Simulation summary

KTaP2 (space group I-42d) by DFT-r2SCAN → magnetization M 0.00 μB per atom
Ba2SrBi6Ta6O27 (space group Immm) by DFT-r2SCAN → magnetization M 0.00 μB per atom
Sn2O3 (space group Iba2) by r2SCAN+rVV10 → magnetization M 0.00 μB per atom
Sc6Nb3C8 (space group P-31m) by DFT (LDA) → magnetization M 0.00 μB per atom
Be2Si2C3 (space group P-4m2) by SCAN → magnetization M 0.00 μB per atom
α-PbO2-type SnO2 (space group Pbcn) by r2SCAN+rVV10 → magnetization M 0.00 μB per atom
W4As (space group P4/nmm) by DFT-r2SCAN → magnetization M 0.00 μB per atom
MnCoOsAl (space group F-43m) by DFT-r2SCAN → magnetization M 0.00 μB per atom
PbAu7TcSb7F48 (space group P1) by r2SCAN+rVV10 (remark: the magnetic order is undecided) → magnetization M 0.05 μB per atom
BiTeOF7 (space group P21) by DFT-HSE06 → magnetization M 0.00 μB per atom
Sr23Si8XeO40 (space group P4) by DFT-r2SCAN → magnetization M 0.00 μB per atom
LiMg4PdF12 (space group P21212) by DFT-PBEsol (remark: the magnetic order is undecided) → magnetization M 0.06 μB per atom
AgHg3 (space group Cmcm) by revTPSS → magnetization M 0.00 μB per atom
Na3LuY2(P2S6)3 (space group P-1) by r2SCAN+rVV10 → magnetization M 0.00 μB per atom
ThMnNi4 (space group F-43m) by DFT-r2SCAN → magnetization M 0.85 μB per atom
Cs3Li2AlAs2Te (space group Cmme) by r2SCAN+rVV10 → magnetization M 0.00 μB per atom